compound	space group	method	absorption cross section per unit volume of a small sphere in water from 400 to 700 nm [μm²/μm³]	absorption cross section per unit volume of a small sphere in water from 700 to 1350 nm [μm²/μm³]
CrMnGaC	R3m	r2SCAN	12	3.7